Within transition-state theory on rev-vdW-DF2//r²SCAN+rVV10, the reaction C8H18O3P* → C8H18O2P* + O* at a full inhibitor layer of octylphosphonic acid (bound by OctPO3H2 → PC8H18O3* + ½ H2; 5.4 per nm²) on bare W(110) (1.48 nm² cell) (remark: r2SCAN+rVV10 missed its lab check on layers' densities and losses; an unconfirmed saddle; the products may lie far above their lowest places; the saddle covers only part of the step; with estimated vibrations) is found to have a log10(k_−1/s⁻¹) for the reverse step at 250 °C of 2.1.
The reaction MoO2Cl2 → MoO2Cl* + Cl* at a full inhibitor layer of pyridine (bound by pyridine → C5H4N* + ½ H2; 4.5 per nm²) on bare (100) face of TiN (1.78 nm² slab cell, gas phase at 10 Pa) was studied in transition-state theory on r²SCAN+rVV10 (remark: not checked against measurements; from a constrained structure, not a true saddle; the top may be a constrained point on the way into the layer; with estimated vibrations), where its log10(k_−1/s⁻¹) for the reverse step at 400 °C equals 3.0.
Within transition-state theory on optB88-vdW//r²SCAN+rVV10, the reaction C5H9O2* + H2O → tBuCOOH + OH* at a full inhibitor layer of pivalic acid (bound by tBuCOOH + OH* → C5H9O2* + H2O; 3.3 per nm²) on a-HfO2 with an OH site density of 6.7 sites/nm² (1.19 nm² slab cell, gas phase at 10 Pa) (remark: r2SCAN+rVV10 missed its lab check on layers' densities and losses; a higher saddle may lie on the way; one patch of a glass that a learned potential made) is found to have a log10(k_−1/s⁻¹) for the reverse step at 250 °C of 10.4 and a log10 of the reaction probability at 250 °C of -7.1.